Task: estimate the r²SCAN result for a Zn atom (bonded to 4 O at 1.88 to 2.06 Å) in amorphous ternary oxide containing indium and zinc in a mole ratio of 1 to 2 (pristine structure from quench run 4) (remark: such values missed their lab check; a learned potential made the glass).
Answer: ⁶⁷Zn quadrupole coupling constant (C_Q) -18.3 MHz and ηQ 0.77

Task: estimate the rev-vdW-DF2 result for AlH(CH3) adsorbed on Al/Ir-terminated IrAl(110) precovered with 7.8 CH3 per nm² (1.02 nm² cell) (remark: the surface itself rearranges; the layer rearranges into a higher form than its reference, and a lower one may exist).
Answer: minimum bond length from adsorbed-species aluminum to surface iridium 2.38 Å, shortest bond between an Al atom of the adsorbate and an Al atom of the surface 2.91 Å, minimum bond length from adsorbed-species hydrogen to surface iridium 1.64 Å, Al-C bond length of the adsorbed species 1.96 Å, C-H bond length of the adsorbed species 1.10 Å and Al-H bond length of the adsorbed species 1.99 Å

Q: What does PBEsol on HSE06 geometries give for the complex formed by substitutional C on the O site and substitutional La on the Hf site (C_O–La_Hf) in monoclinic hafnium(IV) oxide (charge -2, spin 1/2, on the O site with 4 Hf at a mean 2.20 Å, about C1 symmetry, nucleus: O with 3 Hf at 2.03 to 2.10 Å, 2.84 Å from the atom with the most spin)?
A: The ¹⁷O hyperfine coupling (Axx + Ayy + Azz)/3 is -4.97 MHz, the uniaxial hyperfine constant b of the oxygen-17 nucleus (A∥ = a + 2b) is -2.20 MHz, the CQ(¹⁷O) is -0.53 MHz and the spin-up minus spin-down electron count in the atom's Voronoi cell is 0.016 electrons.

Task: estimate the HISS result for the complex formed by substitutional C on the Si site and H at an interstitial site (C_Si–H_i) in alpha-quartz silicon(IV) oxide (total magnetic moment 1 μB for q = 0 and 0 μB for q = -1, metastable configuration at q = -1) (remark: it has rearranged away from the named sites; one charge is never the lowest (negative U); such barriers missed their lab check, and real ones can be far lower).
Answer: Eb,n (classical, CC diagram, q = 0 before capture) 0.01 eV and electron capture barrier from Marcus theory (initial charge state 0) 0.00 eV

Task: estimate the DD-PBE0 on HSE06 geometries result for the complex formed by a C-on-Si antisite defect and a C self-interstitial (C_Si–C_i) in 4H-carborundum (4H polytype, charge +1, spin 1/2, on the quasi-cubic site of Si, about Cs symmetry, nucleus: C with 1 C at 1.52 Å and 3 Si at 1.88 to 1.98 Å, 1.52 Å from the atom with the most spin, mean of 2 alike).
Answer: ¹³C Fermi contact term a -13.2 MHz, anisotropic ¹³C HFC A_aniso (A∥ = A_iso + 2A_aniso) 3.61 MHz and spin-up minus spin-down electron count in the atom's Voronoi cell 0.033 electrons

Q: What does rev-vdW-DF2 give for Ir substituting for one Ru atom in the top layer of the Al/Ru-terminated RuAl(110) surface (remark: this method missed its lab check on pure metals)?
A: The formation energy of substitutional Ir on the Ru site (referenced to the elemental solids) is -0.83 eV and the segregation energy relative to the equivalent site 4.2 Å below the surface (negative if this site is favored) is 0.03 eV.

Task: estimate the HSE06 on r²SCAN geometries result for an O atom (neighbours Ga at 1.88 Å (which has 3 O), Ga at 1.92 Å (5 O), Ga at 1.93 Å (5 O); 2.91 Å from the defect) at an O vacancy with one H 2.8 Å away (charge -1; as H on metal; the missing O was bonded to 3 Ga; the metals nearest to the vacant site are Ga at 1.5 Å, Ga at 1.7 Å, Ga at 2.2 Å, Ga at 3.2 Å and Ga at 3.3 Å) in amorphous ternary oxide containing indium and gallium in a mole ratio of 1 to 5 (remark: such values missed their lab check; a learned potential made the glass; metals trap two of the electrons, and in HSE06 such forms are almost never as stable as charge +1).
Answer: nuclear quadrupole coupling constant C_Q of ¹⁷O 5.44 MHz and ηQ 0.09

Q: What does r²SCAN give for Mn on Ga's site next to Si on Ga's site in wurtzite GaN (P63mc) (charge 0, Cs symmetry, local vibrational mode: the 6th highest of 8, in a phonon gap) (remark: its lab check passed, but had no case like this)?
A: The Δω_harm (²⁸Si→³⁰Si at defect Si) is -5.7 cm^-1.

Q: What does r²SCAN give for Fe at an interstitial site (Fe_i) in ferroelectric lithium metaniobate (R3c, No. 161)?
A: The nearest-neighbour distance dNN of Fe (neighbour: O), charge +6 is 1.84 Å and the nearest-neighbour distance dNN of Fe (neighbour: O), charge -2 is 2.03 Å.

Task: estimate the HSE06 result for C on Al's site next to Ga on Al's site in alpha-Al2O3 (R-3c) (in its lowest form at each charge) (remark: the supercell may bias an open shell's anisotropy; not checked against measurements).
Answer: change in charged-state formation energy at EF = VBM, q = +3, hydrostatic ΔV/V = -1.5% 210 meV, change in charged-state formation energy at EF = VBM, q = +3, hydrostatic ΔV/V = +1.5% -217 meV, E_form(ε_biax = -2%) − E_form(ε_biax = 0), (001) plane, q = +3, EF = EV 392 meV, E_form(ε_biax = +2%) − E_form(ε_biax = 0), (001) plane, q = +3, EF = EV 132 meV, change in defect formation energy at -1% strain under uniaxial stress along [100] for charge state +3, most favorable orientation, Fermi level at the VBM 67 meV and change in defect formation energy at +1% strain under uniaxial stress along [100] for charge state +3, most favorable orientation, Fermi level at the VBM 25 meV

Task: estimate the RPBE//rev-vdW-DF2 result for the reaction Ti(CH3CH(CH3)O)3(CH3C(CH3)O)* → Ti(CH3CH(CH3)O)3* + CH3C(CH3)O* on Si/Ti-terminated Ti5Si3(0001) (remark: the program warned about an electronic state).
Answer: activation barrier relative to the adsorbed reactant 0.09 eV

Q: What does optB88-vdW//rev-vdW-DF2 give for H2O adsorbed on Ru(10-15) precovered with 1.2 dmpd per nm² (1.69 nm² cell, dmpd: 2,4-dimethylpentadienyl) (remark: the same calculation in rev-vdW-DF2 missed its lab check on clean surfaces; the clean surface's cell may differ in width)?
A: The adsorption energy relative to that on the clean surface (positive = destabilized) is 0.02 eV.